| compound | space group | functional | result |
|---|---|---|---|
| Y$_{2}$CrPt$_{3}$Si$_{4}$ | P$\bar{4}$m2 | DFT (r2SCAN) | modulus of the Cr atomic spin moment with SO coupling 2.73 μB |
| LiBi3O4At2 | Amm2 | DFT (r2SCAN) | formation energy relative to the convex hull 0.0 meV/atom; calculated density 8.50 g/cc; formation energy with SOC -1.073 eV per atom |
| Sr2CaCu6(BO3)6 | C2 | r²SCAN+U | 3d orbital population per Cu atom (occupied states) 9.2; centre of gravity of the occupied Cu 3d states with respect to the top of the valence band -3.40 eV; 2p orbital population per B atom (occupied states) 1.0; centre of gravity of the occupied B 2p states with respect to the top of the valence band -4.86 eV; 2p orbital population per O atom (occupied states) 5.1; centre of gravity of the occupied O 2p states with respect to the top of the valence band -3.41 eV |
| CrRh$_{2}$Zn | P4/mmm | DFT (r2SCAN) | average QTAIM charge of Cr 0.99 e; average QTAIM charge of Rh -0.70 e; average QTAIM charge of Zn 0.40 e |
| CrAsSe | P213 | DFT (r2SCAN) | μ_Cr 2.94 μB; μ_As -0.14 μB; μ_Se -0.06 μB |
| In$_{3}$Al$_{13}$S$_{21}$ | Cm | DFT (r2SCAN) | formation energy per atom -1.16 eV per atom |
| Sr$_{3}$C$_{3}$H$_{2}$ | Cmcm | DFT (r2SCAN) | splitting of the top two valence bands 0.00 eV |
| Zr$_{3}$PdPt$_{2}$In$_{2}$Ga | Amm2 | DFT (r2SCAN) | average atomic basin volume of zirconium from Bader analysis 14.3 Å³; average atomic basin volume of palladium from Bader analysis 20.4 Å³; average atomic basin volume of platinum from Bader analysis 25.6 Å³; average atomic basin volume of indium from Bader analysis 19.7 Å³; average atomic basin volume of gallium from Bader analysis 15.6 Å³ |
| MgPd2Al5 | Immm | DFT (r2SCAN) | average QTAIM charge of Mg 1.56 e; average QTAIM charge of Pd -3.56 e; average QTAIM charge of Al 1.11 e |
| Sc3Hf2NbN6 | C2/m | DFT (r2SCAN) | G-modulus 176 GPa; elastic modulus 429 GPa; Poisson's ratio (μ) 0.21; calculated density 8.20 g/cc; K 251 GPa; universal anisotropy index (5G_V/G$_{R}$ + K$_{V}$/K$_{R}$ − 6) 0.07 |
| C$_{8}$H$_{8}$O$_{4}$W | Aea2 | r²SCAN+rVV10 | elastic modulus c$_{44}$ 2.7 GPa; elastic modulus c$_{55}$ 1.9 GPa; elastic modulus c$_{66}$ 6.4 GPa |
| La$_{2}$Ga$_{3}$ | Cmce | DFT (r2SCAN) | shortest Ga–Ga distance 2.68 Å; shortest La–Ga distance 3.19 Å |
| Ti$_{3}$CoAl$_{2}$C | Fd$\bar{3}$m | DFT (r2SCAN) | absolute value of the nuclear quadrupole coupling constant of cobalt 6.29 MHz; highest nuclear quadrupole resonance frequency of cobalt 1.35 MHz; main component V$_{zz}$ of the EFG tensor at Al 0.88 ×10²¹ V/m²; EFG asymmetry parameter η at the Al site 0.00; absolute value of the nuclear quadrupole coupling constant of aluminum 3.13 MHz; highest nuclear quadrupole resonance frequency of aluminum 0.939 MHz |
| Ca$_{2}$ScMoO$_{6}$ | P2$_{1}$/c | r²SCAN+U | bulk modulus B 164 GPa |
| Rb$_{3}$HgGe$_{2}$Br$_{9}$ | P$\bar{3}$m1 | r²SCAN with spin–orbit coupling | energy separation of the spin-split valence bands 0.00 meV; valence-band spin-splitting coefficient α 0.00 eV Å; conduction-band spin splitting Δ$_{c}$ 0.00 meV; k-linear conduction-band spin-splitting coefficient 0.00 eV Å |
| TaNb$_{14}$Ge | P4/mmm | DFT (r2SCAN) | 5d orbital population per Ta atom (occupied states) 3.9; DOS-weighted average of E − E$_{F}$ over occupied Ta 5d states -1.75 eV; 4d orbital population per Nb atom (occupied states) 4.2; DOS-weighted average of E − E$_{F}$ over occupied Nb 4d states -1.73 eV; 4s orbital population per Ge atom (occupied states) 1.3; DOS-weighted average of E − E$_{F}$ over occupied Ge 4s states -9.35 eV |